Zn6SeSTe4 in C2, #5 by DFT-PBEsol => energy of formation -0.48 eV/atom
Sr2ZnWO6 in P21/c, (010) surface, 11.4 Å film by DFT-PBE => electron affinity 3.55 eV
H4MnO2Cl2 in C2/m by DFT-PBEsol (remark: not the ground state) => largest spin moment on one atom 4.456 μB
monoclinic LiNbO$_{3}$ in C2/c, no. 15, (001)-oriented surface, d$_{slab}$ = 19.6 Å by DFT-PBEsol => electron affinity 3.47 eV; vs experiment: LiNbO3 (R3c): electron affinity 1.5 eV
monoclinic CoAgCu in P2$_{1}$/m, no. 11, (010)-oriented surface, d$_{slab}$ = 4.0 Å by DFT-PBE => net moment 0.61 μB/atom
orthorhombic Ge$_{2}$Si in Pmn2$_{1}$, no. 31, (100)-oriented surface, 4.0 Å slab, dangling bonds saturated with H by DFT-PBE => ionization energy 5.01 eV
orthorhombic PbCl$_{2}$, (010)-oriented surface, d$_{slab}$ = 4.5 Å by DFT-PBEsol => ionization energy 7.16 eV
monoclinic HfTiGe$_{2}$Te$_{8}$ in Cm, no. 8 by r2SCAN+rVV10 (remark: doubtful: the gap is so narrow that the bands may be inverted) => mean electron mass 0.44 m_e
monoclinic Mg$_{2}$ZnSi$_{2}$GeP$_{6}$ in Cm, no. 8, sulfur dopant on a phosphorus site (S$_\text{P}$) (next to 1 Ge, 2 Mg and 1 Zn), 5.56% S-doped by DFT-PBEsol => lattice constant a 6.649 Å, lattice constant b 11.63 Å, lattice constant c 6.436 Å, mean distance from the doped site to its 4 nearest neighbours 2.372 Å, change in volume per atom -0.097 %
HoN in Fm-3m by DFT-PBE (remark: doubtful) => density of states within about 0.2 eV of the Fermi level 2.447 states/eV per atom, spin polarisation near the Fermi level -97.52 %
tetragonal ScInN$_{2}$ in P4/mmm, no. 123, (110)-oriented surface, d$_{slab}$ = 9.1 Å by DFT (LDA) (remark: doubtful: it includes the strain energy of another functional's geometry) => surface energy 1.21 J/m2
trigonal CdSnP$_{2}$ in P3m1, no. 156, (11$\bar{2}$0)-oriented surface, d$_{slab}$ = 6.2 Å by DFT-PBEsol => ionization energy 5.29 eV
orthorhombic SrCaGe in Pnma, no. 62, (001)-oriented surface, d$_{slab}$ = 18.4 Å by DFT-PBE => ionization energy 2.53 eV
hexagonal WSiC$_{2}$ in P6$_{3}$mc, no. 186 by DFT-PBE => density of states within about 0.2 eV of the Fermi level 0.477 states/eV per atom, shear modulus (Hill average) 98.01 GPa, Young's modulus (Hill average) 256.0 GPa, elastic constant C11 387.8 GPa, elastic constant C12 132.6 GPa, elastic constant C13 121.3 GPa
tetragonal ZnIn$_{2}$Te$_{4}$ in I$\bar{4}$2m, no. 121 by DFT (r2SCAN) => mean electron mass 0.13 m_e
1T-PtSSe, 2D slab, 3 monolayers by PBE+D3(BJ) (remark: doubtful) => work function 5.59 eV